Calculated properties

| formula | space group | system | method | remark | result |
|---|---|---|---|---|---|
| orthorhombic Pt<sub>4</sub>Cu<sub>3</sub>Ag<sub>2</sub> | Imm2 | same cell size and shape as Rh<sub>4</sub>Cu<sub>3</sub>Ag<sub>2</sub> | r2SCAN meta-GGA | - | mean density of states in a window of roughly ±0.2 eV centred on E<sub>F</sub> 0.627 states/eV per atom |
| trigonal Cs<sub>2</sub>AlF<sub>6</sub> | P-3m1 | P = 15 GPa | DFT-LDA | - | mean density of states in a window of roughly ±0.2 eV centred on E<sub>F</sub> 0.872 states/eV per atom |
| orthorhombic perovskite strontium molybdate(IV) | Imma | uniaxially strained by -0.75% along [001] | HSE06 hybrid DFT | doubtful | mean density of states in a window of roughly ±0.2 eV centred on E<sub>F</sub> 0.341 states/eV per atom |
| hexagonal ordered ZrTe<sub>0.5</sub>Se<sub>0.5</sub> | P-6m2 | - | HSE03 | - | mean density of states in a window of roughly ±0.2 eV centred on E<sub>F</sub> 0.299 states/eV per atom; average band velocity magnitude at E<sub>F</sub> 4.038 10⁵ m/s |